Computed values

Within a mean-field microkinetic model on rev-vdW-DF2 (worse than guessing on published processes), thermal atomic layer deposition of rhodium on Rh(111) from dicarbonyl(ethylcyclopentadienyl)rhodium with H2O as the co-reactant (doses: 10 Pa for 2 s then 100 Pa for 10 s, with 5 s purges) (remark: this model missed its lab check; the model has no sink for the precursor's carbon, so any that stays limits growth; no sign that the precursor is stable; rests on which adsorbates are assumed to crowd each other; the precursor may go on decomposing, so the real window may end far lower; the film may be impure) is found to have a high-temperature end of the ALD window for a scan from 50 to 400 °C of 400 °C.